According to r²SCAN0, C10H14O4Pt (space group P-1, no. 2) (+0.5% biaxial strain in the (001) plane) has a calculated smallest direct gap of 4.610 eV.

According to r2SCAN, ZrNbZn6 (space group Cmmm) (Cmmm order) has a density of states within about 0.4 eV of the Fermi level of 0.463 states/eV per atom and an energy relative to the P4/mmm order of -0.158 meV/atom.

According to r2SCAN, Ba2HfO4 (space group I4/mmm) has a volume of 16.7 Å³ per atom.

In experiments on YSi2 (I41/amd), a = 4.04, c = 13.42 Å (alpha-ThSi2 type) and the density is 4.39 g/cm³ (tetragonal, theoretical density). According to r2SCAN, ThSi2-type YSi2 (space group I4_1/amd, no. 141) has a lattice constant a of 3.977 Å, a lattice constant c of 14.55 Å, a density of 4.187 g/cm³ and a mean distance to the nearest neighbour of 2.582 Å.

According to r2SCAN, Sc4PTe4 (space group I4/m, no. 87) has a density of 4.985 g/cm³, a mean distance to the nearest neighbour of 2.717 Å, a lattice constant a of 9.009 Å, a lattice constant c of 5.919 Å and a mean distance from the P site to its 4 nearest neighbours of 2.564 Å.

According to MACE-MPA-0 (machine-learned potential), Li2BaNb2O7 (space group I4/mmm, no. 139) has a volume of 12.7 Å³ per atom.

At the WC level, Ni3AgIn4 (space group Im-3m, no. 229) (+2.25% shear strain between [001] and [110]) shows a density of states within about 0.2 eV of the Fermi level of 0.375 states/eV per atom, an energy relative to the unstrained cell of 1.225 meV/atom and a shear stress of 1.169 GPa.

At the MACE-MPA-0 (machine-learned potential) level, AuHg2GaTe4 (space group I-4) shows an elastic constant C44 of 19.10 GPa, a Poisson's ratio (Hill average) of 0.345, a longitudinal speed of sound in a polycrystal of 2.777 km/s, a transverse speed of sound in a polycrystal of 1.352 km/s and an elastic Debye temperature of 139.2 K.

At the HSE06 level, CoPt7 (space group Fm-3m) (+2% biaxial strain in the (001) plane) shows a calculated band gap of 0.00 eV.

According to HSE12s, Pt2Tl3 (space group P-3m1, no. 164) has a volume of 22.0 Å³ per atom.

At the HISS level, Ta2MoWSi2C6 (space group Cm, no. 8) (+2.4% biaxial strain in the (001) plane) shows a volume of 12.4 Å³ per atom.

At the LDA level, Kr (space group Fm-3m, no. 225) (at 6 GPa) (remark: doubtful) shows a hole mass (harmonic mean over directions) of 1.000 m_e.

At the rev-vdW-DF2 level, ordered GaTe0.5S0.5 (space group R3m, no. 160) (-1% uniaxial strain along [1-100]) shows an electron effective mass of 0.18 electron masses.

At the r2SCAN level, SrCaIr2O6 (space group C2/m, no. 12) shows a formation energy of -1.87 eV per atom.

According to PBEsol, Hf2IrSi2 (space group C2/m) (at 8 GPa) has a volume of 15.6 Å³ per atom.

At the MACE-MPA-0 (machine-learned potential) level, Pt4P2O9 (space group Pnma, no. 62) (remark: without LO-TO splitting) shows a highest zone-center phonon of 1078 cm⁻¹.